PbSnSeTe (P4/mmm), +2.4% biaxial strain in the (001) plane / PET-OMat-S (machine-learned potential) / energy relative to the unstrained structure: 11.72 meV per atom / half-trace of the in-plane stress tensor (compression negative): 2.314 GPa
Ru3RhCo2Al6 (Cm), -3.6% (001) biaxial strain / DFT (PBEsol) / energy relative to the unstrained structure: 49.96 meV per atom / half-trace of the in-plane stress tensor (compression negative): -18.73 GPa
Sn2PtS2Se4, sheet, in-plane strain: +0.8%, biaxial / DFT (PBEsol) / energy relative to the unstrained structure: 1.212 meV per atom / mean in-plane stress (σxx + σyy)/2 (negative in compression): 0.702 N/m
Li2TaNbO6 (R-3), +3% uniaxial strain along [11-20] / MACE-MPA-0 (machine-learned potential) / energy relative to the unstrained structure: 6.630 meV per atom / uniaxial tensile stress (negative in compression): 6.408 GPa
Cu3AsS4 (Pmn21), -1.5% biaxial strain in the (001) plane / DFT (PBEsol) / energy relative to the unstrained structure: 4.544 meV per atom / half-trace of the in-plane stress tensor (compression negative): -2.622 GPa
MoCSi (I4mm), +1.6% biaxial strain in the (001) plane / PET-OMat-S (machine-learned potential) / energy relative to the unstrained structure: 10.79 meV per atom / half-trace of the in-plane stress tensor (compression negative): 8.647 GPa
alpha-Sr3P2O8, +2% uniaxial strain parallel to [11-20] / MACE-MPA-0+D3(BJ) (machine-learned potential) / energy relative to the unstrained structure: 1.690 meV per atom / uniaxial tensile stress (negative in compression): 2.057 GPa
rutile SnO2, -2% uniaxial strain parallel to [001] / rigid-ion Morse (force field) / energy relative to the unstrained structure: 5.443 meV per atom / uniaxial tensile stress (negative in compression): -7.322 GPa
Ga6AsSb5 (Cm), +1% biaxial strain in the (001) plane / PET-MAD-S 1.6 (machine-learned potential) / energy relative to the unstrained structure: 1.892 meV per atom / half-trace of the in-plane stress tensor (compression negative): 1.077 GPa
ZnSnSb2 (I-42d), -1.2% biaxial strain in the (001) plane / DFT (PBEsol) / energy relative to the unstrained structure: 2.043 meV per atom / half-trace of the in-plane stress tensor (compression negative): -0.867 GPa
Cd4SeTe3 (Pmm2), -4.5% (100) biaxial strain / Stillinger-Weber (force field) / energy relative to the unstrained structure: 34.37 meV per atom / half-trace of the in-plane stress tensor (compression negative): -3.892 GPa
Ga3AsSb2 (Imm2), +0.5% uniaxial strain parallel to [010] / DFT (PBE) / energy relative to the unstrained structure: 0.172 meV per atom / uniaxial tensile stress (negative in compression): 0.410 GPa
BaHf2O5 (C2/m), +1.5% uniaxial strain parallel to [010] / MACE-MPA-0 (machine-learned potential) / energy relative to the unstrained structure: 2.132 meV per atom / uniaxial tensile stress (negative in compression): 2.996 GPa
HfSSe, sheet, in-plane strain: +1%, biaxial / PET-MAD-S 1.6 (machine-learned potential) / energy relative to the unstrained structure: 2.092 meV per atom / mean in-plane stress (σxx + σyy)/2 (negative in compression): 0.824 N/m
MgZn2O3 (P3m1), (10-10) biaxial strain, ε∥ = +3%, ε⊥ = 0 / rigid-ion Morse (force field) / energy relative to the unstrained structure: 18.02 meV per atom / half-trace of the in-plane stress tensor (compression negative): 7.651 GPa
SnWO5 (Pm), [001]–[010] shear strain: +1.5% / DFT (PBEsol) (remark: doubtful: the cells may differ in a second way, such as a distortion that only some of them made, so their differences needn't come from the stated change) / energy relative to the unstrained structure: -0.947 meV per atom
CdZnS2 (Ima2), -1.5% (100) biaxial strain / PET-OMat-S+D3(BJ) (machine-learned potential) / energy relative to the unstrained structure: 3.297 meV per atom / half-trace of the in-plane stress tensor (compression negative): -1.597 GPa
hcp Mg (P6_3/mmc), -0.8% (11-20) biaxial strain / PET-OMAD-S (machine-learned potential) / energy relative to the unstrained structure: 0.623 meV per atom / half-trace of the in-plane stress tensor (compression negative): -0.554 GPa
Al3PAsSb (P3m1), [0001]–[11-20] shear strain: +2.25% / PET-OMAD-S (machine-learned potential) / energy relative to the unstrained structure: 1.130 meV per atom / shear stress σs: 0.669 GPa
ZnSe (P4/nmm), +1.5% (001) biaxial strain / revPBE+D3(BJ) / energy relative to the unstrained structure: 1.678 meV per atom / half-trace of the in-plane stress tensor (compression negative): 0.866 GPa
AgGaSeTe (Cc), +2.4% (001) biaxial strain / MACE-MPA-0 (machine-learned potential) / energy relative to the unstrained structure: 3.813 meV per atom / half-trace of the in-plane stress tensor (compression negative): 0.902 GPa
smithsonite (ZnCO3) (R-3c), -3.6% uniaxial strain along [0001] / PET-MAD-S 1.6 (machine-learned potential) / energy relative to the unstrained structure: 4.665 meV per atom / uniaxial tensile stress (negative in compression): -4.504 GPa
Pb2SbVO6 (Pmm2), ε = +1% along [010], all other strain components zero / SevenNet-0 (machine-learned potential) / energy relative to the unstrained structure: 0.800 meV per atom / uniaxial tensile stress (negative in compression): 1.904 GPa
CsCu3S2 (P-3m1), -4.5% uniaxial strain parallel to [1-100] / PET-MAD-S 1.6 (machine-learned potential) / energy relative to the unstrained structure: 1.771 meV per atom / uniaxial tensile stress (negative in compression): -0.319 GPa
rutile (TiO2), -1% uniaxial strain parallel to [100] / GFN1-xTB (tight binding) / energy relative to the unstrained structure: 0.400 meV per atom / uniaxial tensile stress (negative in compression): -1.347 GPa
SnGe5N8 (Pm), +1.8% shear strain between [001] and [010] / DFT (PBEsol) / energy relative to the unstrained structure: 0.786 meV per atom / shear stress σs: 1.071 GPa
MgZnO2 (P3m1), +3% (0001) biaxial strain / CHGNet 0.3.0 (machine-learned potential) / energy relative to the unstrained structure: 9.171 meV per atom / half-trace of the in-plane stress tensor (compression negative): 4.194 GPa
Ba2ZrTiO6 (P4/mmm), +1% uniaxial strain parallel to [001] / r²SCAN+rVV10 / energy relative to the unstrained structure: 1.178 meV per atom / uniaxial tensile stress (negative in compression): 2.716 GPa
cubic perovskite SrTiO3, -1.2% uniaxial strain parallel to [110] / DFT (PBEsol) / energy relative to the unstrained structure: 1.659 meV per atom / uniaxial tensile stress (negative in compression): -3.521 GPa
GeSc2SeTe3 (Imm2), -2.4% (001) biaxial strain / SevenNet-l3i5 (machine-learned potential) / energy relative to the unstrained structure: 12.10 meV per atom / half-trace of the in-plane stress tensor (compression negative): -2.861 GPa
Si7C (P3m1), -0.8% uniaxial strain parallel to [11-20] / rev-vdW-DF2 (remark: doubtful: it includes the strain energy of another functional's geometry) / energy relative to the unstrained structure: 0.480 meV per atom
Sb2SeTe2, sheet, in-plane strain: +4.8%, biaxial / DFT (PBE) / energy relative to the unstrained structure: 32.70 meV per atom / mean in-plane stress (σxx + σyy)/2 (negative in compression): 3.198 N/m